Calculated properties

| crystal | space group | system | theory | remark | result |
|---|---|---|---|---|---|
| α-cristobalite SiO2(101) with 4.9 single silanols per nm² | - | band of the Si-O stretch of OH bonded to Si (mixed with the bend of OH bonded to Si; motion of the slab's own bonds; the lower in wavenumber of 2 such; 7 modes per cell), 1.6 nm² cell | HSE06-D3(BJ) | - | average length of the bonds undergoing the stretching vibration 1.627 Å |
| amorphous InZnO_x (In/Zn = 1/2) | - | Zn atom (bonded to 4 O at 1.97 to 2.05 Å), quenched sample no. 1, free of defects | HSE06 on r2SCAN geometries | such values missed their lab check; a learned potential made the glass | ⁶⁷Zn NQCC (C_Q) 17.1 MHz |
| oxygen vacancy in low-density amorphous InGaZnO₄ (5.53 g/cm³) | - | mean over O[2In+2Ga] environments | r²SCAN | a learned potential made the glass; not checked against measurements | E − ⟨E⟩ over O sites at q = +2 -0.23 eV |
| amorphous TiO₂ with 4.1 OH/nm² | - | reaction O-H* + Ru(tmm)(CO)3 → O-Ru(CO)3(tmm·H)* (Ru(tmm)(CO)3 = tricarbonyl(trimethylenemethane)ruthenium) at a full inhibitor layer of 3-hexyne (bound by hexyne + H* → C6H11*; 2.7 per nm²), 10 Pa gas pressure, 1.46 nm² cell | transition-state theory on rev-vdW-DF2//r2SCAN+rVV10 | not checked against measurements; one patch of a glass that a learned potential made; with estimated vibrations | Arrhenius activation energy of the reaction from the adsorbed state at 250 °C 2.03 eV; log10 k_fwd (k_fwd in s⁻¹, adsorbed reactant) at 250 °C -6.9; log10 of the backward rate constant (s⁻¹) at 250 °C 4.2; log10(forward TOF / s⁻¹) at 250 °C, without the back reaction -17.6 |
| amorphous Al₂O₃ with 7.2 OH/nm² | - | reaction O-H* + MoCl5 → O-MoCl4* + HCl at a full inhibitor layer of trichloro(propyl)silane (bound by Si(nPr)Cl3 + H* → SiC3H7Cl2* + HCl; 2.7 per nm²), less one molecule per cell,, 10 Pa gas pressure, 1.11 nm² cell | transition-state theory on rev-vdW-DF2//r2SCAN+rVV10 | not checked against measurements; one patch of a glass that a learned potential made; the slab has a lower form; with estimated vibrations | Arrhenius activation energy of the reaction from the adsorbed state at 400 °C 1.06 eV; log10 k_fwd (k_fwd in s⁻¹, adsorbed reactant) at 400 °C 5.3; log10 of the backward rate constant (s⁻¹) at 400 °C 9.7; log10 of the probability of reaction per gas-surface collision at 400 °C -4.5 |
| reaction BCl₂Br(g) + e⁻ → BClBr⁺(g) + Cl⁻(g) + e⁻ | - | - | CCSD(T)//ωB97X-D3(BJ) | not checked against measurements | thermodynamic threshold (T = 0 K) 8.71 eV |
| Nb₂Te₃ | C2/m | crystal structure from r²SCAN, cell edges b, c, a in order of increasing length | HSE06 | without dispersion, so weakly bound layers or chains may lie too far apart | ratio λ/⟨σ⟩ of mean free path to direction-averaged conductivity (constant λ) 60.4 ×10⁻¹⁶ Ω m² |
| an isolated pair of neutral Rb and Ag atoms | - | lowest electronic state found, head-on collision, by centre-of-mass energy | scalar-relativistic ωB97M-V | not checked against measurements | internuclear separation at closest approach for E = 1000 eV 0.671 Å; internuclear separation at closest approach for E = 3000 eV 0.4743 Å |
| 4H-SiC | - | Fe_{Si}, most favourable atomic arrangement for each defect charge | r²SCAN | not checked against measurements | lowest principal value of the force dipole tensor at defect charge q = 0 (positive when it dilates the crystal) -1.6 eV; second-largest principal component of the elastic dipole tensor for charge state 0 (positive if the defect expands the lattice) 6.6 eV; elastic dipole tensor, max. principal value (q = 0, > 0 for expansion) 7.0 eV |
| SiH(CH₃)₃ adsorbed on the Cu(111) surface | - | - | detailed balance with unit sticking on r2SCAN+rVV10//rev-vdW-DF2 | the same calculation in rev-vdW-DF2 missed its lab check on binding energies | log₁₀ of the desorption rate coefficient in s⁻¹ at 200 °C 8.4; log₁₀ of the desorption rate coefficient in s⁻¹ at 300 °C 9.5; log₁₀ of the desorption rate coefficient in s⁻¹ at 400 °C 10.3 |
| the intermediate in the aqueous cleavage of the Si-O bond of Si(OSiH3)F2-OSiH3 (a cluster model of SiO2) by H2O2 (keeping its O-O bond) | - | 3 further explicit waters, etchant at 1 mol/L, associative path; at this point: adduct | B3LYP-D4/C-PCM | - | r(Si–O_leaving) 1.668 Å |
| Si–Si cleavage through HF-assisted water attack on Si(SiH₃)(OH)₂-SiH₃ (a molecular model of silicon) in aqueous solution | - | 3 additional explicit water molecules, 1 M etchant, associative pathway, not the lowest path found | PBE0-D3(BJ)/SMD//B3LYP-D4 | this method missed its lab check | effective activation Gibbs energy at 25 °C (maximum rise above the lowest preceding minimum, reactants included) 98.4 kJ mol⁻¹ |